{"compound": "tetragonal ordered Mg0.5Zn0.5O", "space_group": "I-42d", "method": "r2SCAN", "mean on site force constant (Mg) [N/m]": 220, "mean on site force constant (Zn) [N/m]": 176, "mean on site force constant (O) [N/m]": 210}
{"compound": "rhombohedral C4NZr5", "space_group": "R-3m", "method": "r2SCAN", "mean on site force constant (Zr) [N/m]": 264, "mean on site force constant (C) [N/m]": 211, "mean on site force constant (N) [N/m]": 158}
{"compound": "tetragonal FNa5Nd4O16Si4", "space_group": "I-4", "method": "r2SCAN", "mean on site force constant (Na) [N/m]": 35, "mean on site force constant (Nd) [N/m]": 255, "mean on site force constant (Si) [N/m]": 747, "mean on site force constant (O) [N/m]": 266, "mean on site force constant (F) [N/m]": 73}
{"compound": "monoclinic O6Pd2Sr3", "space_group": "C2/c", "method": "r2SCAN", "mean on site force constant (Sr) [N/m]": 117, "mean on site force constant (Pd) [N/m]": 457, "mean on site force constant (O) [N/m]": 169}
{"compound": "O2V(M1)", "space_group": "P2_1/c", "method": "r2SCAN+U", "mean on site force constant (V) [N/m]": 307, "mean on site force constant (O) [N/m]": 205}
{"compound": "tetragonal F2Fe2OS2Sr2", "space_group": "I4/mmm", "method": "r2SCAN", "mean on site force constant (Sr) [N/m]": 106, "mean on site force constant (Fe) [N/m]": 105, "mean on site force constant (O) [N/m]": 146, "mean on site force constant (S) [N/m]": 89, "mean on site force constant (F) [N/m]": 83}
{"compound": "monoclinic Cu2HgSSiTe3", "space_group": "Cm", "method": "r2SCAN+rVV10", "mean on site force constant (Cu) [N/m]": 65, "mean on site force constant (Hg) [N/m]": 65, "mean on site force constant (Si) [N/m]": 194, "mean on site force constant (Te) [N/m]": 132, "mean on site force constant (S) [N/m]": 142}
{"compound": "triclinic Ag3F12Sb", "space_group": "P-1", "method": "r2SCAN", "mean on site force constant (Ag) [N/m]": 277, "mean on site force constant (Sb) [N/m]": 781, "mean on site force constant (F) [N/m]": 128}
{"compound": "orthorhombic Ba2LaO3", "space_group": "Immm", "method": "r2SCAN", "mean on site force constant (Ba) [N/m]": 95, "mean on site force constant (La) [N/m]": 126, "mean on site force constant (O) [N/m]": 64}
{"compound": "rhombohedral Sb2Se2Te", "space_group": "R3m", "method": "r2SCAN+rVV10", "mean on site force constant (Sb) [N/m]": 77, "mean on site force constant (Te) [N/m]": 82, "mean on site force constant (Se) [N/m]": 63}
{"compound": "Cu2ZnMnS4", "space_group": "I-42m", "method": "r2SCAN", "mean on site force constant (Cu) [N/m]": 90, "mean on site force constant (Zn) [N/m]": 101, "mean on site force constant (Mn) [N/m]": 150, "mean on site force constant (S) [N/m]": 136}
{"compound": "monoclinic Cl5Pa", "space_group": "C2/c", "method": "r2SCAN+rVV10", "mean on site force constant (Pa) [N/m]": 321, "mean on site force constant (Cl) [N/m]": 82}
{"compound": "hexagonal F2OSeSm2", "space_group": "P6_3/m", "method": "r2SCAN", "mean on site force constant (Sm) [N/m]": 197, "mean on site force constant (O) [N/m]": 169, "mean on site force constant (Se) [N/m]": 103, "mean on site force constant (F) [N/m]": 97}
{"compound": "monoclinic Cl4ErNa", "space_group": "P2/c", "method": "r2SCAN+rVV10", "mean on site force constant (Na) [N/m]": 37, "mean on site force constant (Er) [N/m]": 177, "mean on site force constant (Cl) [N/m]": 68}
{"compound": "cubic GeO6Se2", "space_group": "Pa-3", "method": "r2SCAN", "mean on site force constant (Ge) [N/m]": 419, "mean on site force constant (Se) [N/m]": 522, "mean on site force constant (O) [N/m]": 265}
{"compound": "orthorhombic Ba2FeS3", "space_group": "Pnma", "method": "r2SCAN+rVV10", "mean on site force constant (Ba) [N/m]": 75, "mean on site force constant (Fe) [N/m]": 112, "mean on site force constant (S) [N/m]": 91}